Computed values

1. WAl2O6 (space group P4_2/mnm), mobile holes (h⁺): r2SCAN + SOC Seebeck coefficient at 600 K (doping 1e+18 per cm³) 650 μV/K, Seebeck coefficient at 600 K (doping 1e+19 per cm³) 452 μV/K, Seebeck coefficient at 600 K (doping 1e+20 per cm³) 258 μV/K, Seebeck coefficient at 600 K (doping 1e+21 per cm³) 93 μV/K
2. Na2Co(SeO4)2·2H2O (space group P-1): r2SCAN+U rms displacement at 298 K (H, a) 0.179 Å, rms displacement at 298 K (H, b) 0.173 Å, rms displacement at 298 K (H, c) 0.152 Å, rms displacement at 298 K (Se, a) 0.085 Å, rms displacement at 298 K (Se, b) 0.093 Å, rms displacement at 298 K (Se, c) 0.093 Å
3. gallium tantalate (space group I4_1md): r2SCAN meta-GGA electronic permittivity 4.70, ionic permittivity 31.3, refractive index 2.17, birefringence 0.068, reflectance below the gap 0.136, electronic polarisability 8.58 Å³ per formula unit
4. Sr2C3 (space group Fdd2): HSE06 + SOC undoped conductivity over relaxation time (900 K) 0.00034 ×10¹⁸ per Ω m s
5. ErTaO4 (space group C2/c): r2SCAN meta-GGA vibrational free energy (50 K) 68 meV/atom, vibrational free energy (100 K) 66 meV/atom, vibrational free energy (200 K) 56 meV/atom, vibrational free energy (298 K) 39 meV/atom, vibrational free energy (600 K) -49 meV/atom, vibrational free energy (1000 K) -221 meV/atom
6. Zn2MnTa2O8 (space group C2/c): r2SCAN+U highest phonon frequency 850 cm-1, mean phonon frequency 347 cm-1, Debye temperature of the mean phonon frequency 665 K, widest phonon gap 49 cm-1, zero point energy 64.5 meV/atom, isochoric specific heat at 298 K 0.371 J/(g K)
7. Pd3P2S8 (space group P-3m1), electrons: r2SCAN + SOC Seebeck coefficient at 600 K (doping 1e+18 per cm³) -695 μV/K, Seebeck coefficient at 600 K (doping 1e+19 per cm³) -497 μV/K, Seebeck coefficient at 600 K (doping 1e+20 per cm³) -301 μV/K, Seebeck coefficient at 600 K (doping 1e+21 per cm³) -126 μV/K
8. molybdic oxide (space group R3c): r2SCAN meta-GGA largest Pockels coefficient 36.1 pm/V, largest n3r 422 pm/V, largest n3r over the permittivity along the field 24.2 pm/V
9. Ge2Se3 (space group R-3m), temp. 300 K: r2SCAN+rVV10 (remark: metallic, and in good metals electrons carry most of the heat; the lattice part leaves out scattering by electrons, so may be too high) lattice thermal conductivity 2.9 W/(m K), isotopically pure lattice thermal conductivity 2.9 W/(m K), lattice thermal conductivity in 100 nm grains 2.3 W/(m K), lattice thermal diffusivity 1.6 mm²/s, isochoric heat capacity 1.80 MJ/(m³ K), heat capacity weighted anharmonic linewidth percent of frequency 2.5
10. TiZrBa2S6 (space group R-3m): r2SCAN + SOC (remark: The undoped crystal's own electrons and holes change the coefficient by 10 μV/K or more up to 10¹⁸ per cm³ at 300 K, up to 10¹⁹ at 600 K and up to 10²⁰ at 900 K, and the second set's often at heavier doping and lower temperature too. Those values, of which some even have their sign reversed, hang on the gap, and on giving electrons and holes the same relaxation time. r2SCAN usually makes a gap too narrow. HSE06 gives these bands a gap of 0.64 eV) undoped conductivity over relaxation time (a, 300 K) 0.041 ×10¹⁸ per Ω m s, undoped conductivity over relaxation time (a, 600 K) 0.54 ×10¹⁸ per Ω m s, undoped conductivity over relaxation time (a, 900 K) 1.7 ×10¹⁸ per Ω m s, undoped conductivity over relaxation time (c, 300 K) 0.038 ×10¹⁸ per Ω m s, undoped conductivity over relaxation time (c, 600 K) 0.56 ×10¹⁸ per Ω m s, undoped conductivity over relaxation time (c, 900 K) 1.8 ×10¹⁸ per Ω m s
11. dittmarite-type KMgPO4·H2O, mobile electrons: HSE06 + SOC highest power factor over relaxation time (300 K) 2.9 ×10¹⁰ W/(m K² s), highest power factor over relaxation time (600 K) 8.0 ×10¹⁰ W/(m K² s), highest power factor over relaxation time (900 K) 15 ×10¹⁰ W/(m K² s)
12. BiZrSbO6 (space group P-31c): r2SCAN meta-GGA highest polar longitudinal frequency 682 cm-1
13. Ba3Rh(BO3)3 (space group R-3): HSE06 hybrid DFT electronic permittivity 3.54, refractive index 1.88, birefringence 0.093, reflectance below the gap 0.094, electronic polarisability 23.2 Å³ per formula unit
14. Pt3CuO8 (space group R-3m), temp. 300 K: r2SCAN+rVV10 (remark: metallic, and in good metals electrons carry most of the heat; the lattice part leaves out scattering by electrons, so may be too high) lattice thermal conductivity (a) 60 W/(m K), lattice thermal conductivity (b) 60 W/(m K), lattice thermal conductivity (c) 4.5 W/(m K)
15. Ga2SiTe (space group I-42d): r2SCAN and r2SCAN+rVV10 (remark: signs depend on the cell's orientation) electrons' part of the Pockels coefficient (r41) 3.93 pm/V, electrons' part of the Pockels coefficient (r63) 3.84 pm/V
16. MoGdO4Br (space group P-1), temp. 300 K: r2SCAN meta-GGA lattice thermal conductivity 1.0 W/(m K), isotopically pure lattice thermal conductivity 1.0 W/(m K), lattice thermal conductivity in 100 nm grains 0.92 W/(m K), lattice thermal diffusivity 0.57 mm²/s, isochoric heat capacity 1.83 MJ/(m³ K), heat capacity weighted anharmonic linewidth percent of frequency 4.3
17. InScSeS (space group R3m): r2SCAN meta-GGA largest Pockels coefficient 22.6 pm/V, largest n3r 764 pm/V, largest n3r over the permittivity along the field 15.5 pm/V
18. Zn5TeSe4 (space group I-4m2), mobile holes (h⁺): r2SCAN + SOC Seebeck coefficient at 300 K (doping 1e+18 per cm³) 417 μV/K, Seebeck coefficient at 300 K (doping 1e+19 per cm³) 234 μV/K, Seebeck coefficient at 300 K (doping 1e+20 per cm³) 114 μV/K, Seebeck coefficient at 300 K (doping 1e+21 per cm³) 64 μV/K
19. Rh7Sc4Ge6 (space group Im-3m): r2SCAN meta-GGA highest mode slope 3.0 cm-1/GPa, highest mode Gruneisen parameter 1.82, least Gruneisen parameter of modes from 50 cm-1 1.2, bulk modulus 165 GPa
20. delta-Al3FeSi2 (space group Pbcn): r2SCAN meta-GGA resistivity at 300 K (a) 120 μΩ cm, resistivity at 300 K (b) 120 μΩ cm, resistivity at 300 K (c) 42 μΩ cm
21. Mg4IrCu (space group I422): r2SCAN meta-GGA resistivity at 300 K 19.0 μΩ cm
22. PdBaO3 (space group P6_3mc), mobile electrons: r2SCAN + SOC Seebeck coefficient at 300 K (doping 1e+18 per cm³) -739 μV/K, Seebeck coefficient at 300 K (doping 1e+19 per cm³) -541 μV/K, Seebeck coefficient at 300 K (doping 1e+20 per cm³) -344 μV/K, Seebeck coefficient at 300 K (doping 1e+21 per cm³) -154 μV/K
23. Sr2MgPtO6 (space group R-3): r2SCAN meta-GGA mean phonon frequency 315 cm-1, Debye temperature of the mean phonon frequency 604 K, widest phonon gap 128 cm-1, zero point energy 58.6 meV/atom, isochoric specific heat at 298 K 0.408 J/(g K)
24. PtFeMg2O6 (space group R3), temp. 300 K: r2SCAN+U lattice thermal conductivity within one 100 nm grain (a) 5.6 W/(m K), lattice thermal conductivity within one 100 nm grain (b) 5.6 W/(m K), lattice thermal conductivity within one 100 nm grain (c) 4.8 W/(m K)